DFT results

Within hybrid DFT (HSE06), an As dangling bond (backed by one Al, one Ga and one In) with Se in place of the As near the interface of Al2O3 on As-terminated In0.5Ga0.5As(001) (bottom As-terminated (001) In₀.₅Ga₀.₅As/Al₂O₃ interface #2, site 0.8 Å into In₀.₅Ga₀.₅As) (remark: one site in one model; shallow levels aren't counted) is found to have a sole stable charge state within the In₀.₅Ga₀.₅As band gap of 0.00 e.